Li2PtBr5 (space group Cmcm) by r2SCAN+rVV10 → nearest neighbours (Pt–Br) 2.44 Å, nearest neighbours (Li–Br) 2.57 Å
Ag2In2TeSe3 (space group C2), In on Ag's site, in the growth that favours it most by r2SCAN+rVV10 with HSE06 band edges (remark: further charges may be stable) → formation energy with Fermi level at valence band top (charge +2) -0.53 eV, formation energy with Fermi level at valence band top (charge +1) 0.35 eV, formation energy with Fermi level at valence band top (charge 0) 1.24 eV
HfZrO4 (space group Pc), Sc on Hf's site next to Sr on Hf's site, an ordered alloy by r²SCAN (remark: the host may rearrange around Sc_Hf–Sr_Hf(+1)) → transition level above valence band (+1/0) 0.01 eV
zinc blende gallium phosphide (space group F$\bar{4}$3m), P vacancy by HSE06 (remark: v_P(-3) can rearrange into a lower defect; v_P can rearrange into a lower defect; a lower state of v_P(-3) may be missing) → metastable transition level above valence band (-2/-3) 2.04 eV, metastable transition level below conduction band (-2/-3) 0.20 eV
fergusonite lutetium niobate (space group C2/c), Cl substituting for O, 8f site, fractional coordinates 0.17, 0.29, 0.66 by r2SCAN with HSE06 band edges (remark: further charges may be stable) → transition level above valence band (+1/0) 3.86 eV, transition level below conduction band (+1/0) 1.37 eV
normal spinel magnesium indium sulfide by r2SCAN with HSE06 band edges → p type limit above valence band 1.32 eV, n type limit below conduction band 0.26 eV
Al$_2$BiLaO$_6$(110) surface (space group Imm2), Bi$_{0.5}$O$_{1.5}$ (out of BiO$_2$) termination above Al, from the bulk band edges by r²SCAN → ionization potential 6.78 eV
ordered Mg$_{0.8}$Hg$_{0.2}$S (space group R3m), self-trapped hole polaron by r²SCAN (remark: no self-trapped carrier was found) → trapping energy 0.00 eV
α-tin monoxide (space group P4/nmm), complex formed by N substituting for O and Ga substituting for Sn by HSE06 → metastable transition level above valence band (0/-1) 0.60 eV, metastable transition level below conduction band (0/-1) 0.02 eV, metastable transition level above valence band (-1/-2) 0.58 eV, metastable transition level below conduction band (-1/-2) 0.03 eV
La2SbN (space group P4/nmm), (001) surface, ending in La over Sb by r2SCAN+rVV10 → work function 3.65 eV
PtAsP(100) surface (space group P2$_1$3), AsP termination above Pt by r²SCAN → theoretical gap at face 0.13 eV
Nb$_{1.25}$Ta$_{0.75}$O$_5$ (space group C2/c), random solid solution by r²SCAN → volume 12.0 Å³ per atom